Simulation summary

Within r2SCAN+rVV10, a free-standing (111) slab of cubic (Fm-3m) HfO2 with 5 cation layers (NH substituted for O on both faces, 2 per face per 44 Å² cell) (remark: not checked against measurements; the film left that phase as it relaxed, and what it became depends on the search; sensitive to the arrangement of H) is found to have a magnitude of the vacuum-level step across the film of 0.00 eV.

Within r2SCAN+rVV10, Hf0.5Zr0.5O2:Sn (Pca2₁, Sn on 6.25% of cation sites) (-2% biaxially strained (111) film, disorder represented by a single Hf15Zr15Sn2O64 SQS, concerted polarization flip, polar and spacer layers exchanging roles) is found to have an average displacement of the anions with respect to the cations of 0.594 Å and an anion effective charge Z_eff averaged over its displacement of -1.96 e.

Within PBEsol, the band of the O-H stretch of weakly hydrogen-bonded OH bonded to Si (2 modes per cell) at the reacting site before the step O-HfCl3* + HCOOH → O-HfCl2(O2CH)* + HCl (earlier: HfCl4 binds at O-H and loses Cl as HCl) on SiO2(101) (α-cristobalite, 4.9 single silanols/nm²) (1.6 nm² per periodic cell) (remark: not checked against measurements) is found to have an integrated IR absorption intensity per cell, polarised along the surface normal of 140 km/mol.

Within HSE06 on r2SCAN geometries, an O atom (bonded to 2 Ga and 1 Zn; 3.03 Å from the defect) at an O vacancy holding one H (charge +1; as H on metal; the missing O was bonded to 4 Zn; nearest metals Zn at 2.0 Å, Zn at 2.0 Å, Zn at 2.9 Å, Zn at 2.9 Å and Zn at 3.3 Å) in a-InGaZnO (In:Ga:Zn = 1:3:6) (remark: such values missed their lab check; a learned potential made the glass) is found to have an oxygen-17 quadrupolar coupling C_Q of 5.99 MHz.